Simulation summary

Compound; Space group; Theory; Result
monoclinic V6Pd3NiAg2; #12; DFT-r2SCAN; "average distance between Ag and its 12 nearest neighbours 2.737 Å; average distance between Ni and its 12 nearest neighbours 2.644 Å"
orthorhombic Cr2Pd2Ag3Au; #69; DFT-r2SCAN; average distance between Ag and its 12 nearest neighbours 2.840 Å
orthorhombic TiCu2Ag6; #71; DFT-r2SCAN; average distance between Ag and its 12 nearest neighbours 2.836 Å
orthorhombic IrAgPtNiAl4; #38; DFT-r2SCAN; average distance between Ag and its 12 nearest neighbours 2.761 Å
Pd2AgAuZn; Cmcm; DFT-r2SCAN; average distance between Ag and its 12 nearest neighbours 2.887 Å
HfAg7Au; Imm2; DFT-r2SCAN; average distance between Ag and its 12 nearest neighbours 2.930 Å
TiCu5Ag3; Imm2; DFT-r2SCAN; average distance between Ag and its 12 nearest neighbours 2.755 Å
Ir2AgPt3Ni2Al8; Amm2; DFT-r2SCAN; average distance between Ag and its 12 nearest neighbours 2.740 Å